First-principles data

r²SCANh predicts that triclinic Li$_{12}$Zr$_{4}$Nb$_{4}$Te$_{7}$SeO$_{48}$ in P1, No. 1 has a volume of 10.8 Å³/atom.